{"compound": "tetragonal Lu2CaO4", "space_group": "P4_122, #91", "method": "r2SCAN", "ρ_calc [g/cm^3]": 7.36, "decomposition energy ΔEd (compound minus competing phases) [meV per atom]": 79, "E_coh per atom [eV atom⁻¹]": 6.76, "lab value": "Lu2CaO4 (CaFe2O4 type, Pnma): density 8.09 g/cm³ (single crystal, X-ray diffraction)"}
{"compound": "Pt6Sn5", "space_group": "C2/c", "method": "PBEsol", "ρ_calc [g/cm^3]": 13.69, "decomposition energy ΔEd (compound minus competing phases) [meV per atom]": 52, "D(EF) [per eV per atom]": 0.38}
{"compound": "tetragonal Al4CuCoNa2Si2", "space_group": "I4/mmm, #139", "method": "r2SCAN", "ρ_calc [g/cm^3]": 3.28, "E_coh per atom [eV atom⁻¹]": 3.63, "D(EF) [per eV per atom]": 0.187}
{"compound": "monoclinic AlPt6Co3Nb20", "space_group": "Pm, #6", "method": "r2SCAN", "ρ_calc [g/cm^3]": 10.82, "decomposition energy ΔEd (compound minus competing phases) [meV per atom]": 28, "D(EF) [per eV per atom]": 0.75}
{"compound": "BiScO3", "space_group": "R-3", "method": "r2SCAN", "ρ_calc [g/cm^3]": 6.20, "decomposition energy ΔEd (compound minus competing phases) [meV per atom]": 68, "E_coh per atom [eV atom⁻¹]": 5.47}
{"compound": "rhombohedral AlKTe2", "space_group": "R3, #146", "method": "r2SCAN+rVV10", "ρ_calc [g/cm^3]": 3.27, "decomposition energy ΔEd (compound minus competing phases) [meV per atom]": 141, "E_coh per atom [eV atom⁻¹]": 3.23}
{"compound": "hexagonal NbKSi3O9", "space_group": "P-6c2, #188", "method": "r2SCAN", "ρ_calc [g/cm^3]": 3.05, "decomposition energy ΔEd (compound minus competing phases) [meV per atom]": 5, "E_coh per atom [eV atom⁻¹]": 6.27}
{"compound": "FeSi-type BeAu", "method": "r2SCAN", "ρ_calc [g/cm^3]": 13.29, "E_coh per atom [eV atom⁻¹]": 3.74, "D(EF) [per eV per atom]": 0.268}
{"compound": "tetragonal divanadium pentoxide (V2O5)", "space_group": "P4/nmm, #129", "method": "r2SCAN", "ρ_calc [g/cm^3]": 3.37, "decomposition energy ΔEd (compound minus competing phases) [meV per atom]": 32, "E_coh per atom [eV atom⁻¹]": 5.81, "lab value": "V2O5 (Pmmn): cohesive energy 5.56 eV per atom; V2O5 (shcherbinaite, Pmmn): density 3.36 g/cm³ (synthetic)"}
{"compound": "Sr2Hf6N9", "space_group": "P-31m", "method": "r2SCAN", "ρ_calc [g/cm^3]": 9.66, "decomposition energy ΔEd (compound minus competing phases) [meV per atom]": -3, "E_coh per atom [eV atom⁻¹]": 6.82, "D(EF) [per eV per atom]": 0.16}
{"compound": "ZnGeF6", "space_group": "R-3", "method": "r2SCAN", "ρ_calc [g/cm^3]": 4.44, "decomposition energy ΔEd (compound minus competing phases) [meV per atom]": -99, "E_coh per atom [eV atom⁻¹]": 3.98}
{"compound": "orthorhombic PtLa4Se3", "space_group": "Cmmm, #65", "method": "r2SCAN+rVV10", "ρ_calc [g/cm^3]": 7.24, "decomposition energy ΔEd (compound minus competing phases) [meV per atom]": 22, "E_coh per atom [eV atom⁻¹]": 5.86, "D(EF) [per eV per atom]": 0.59}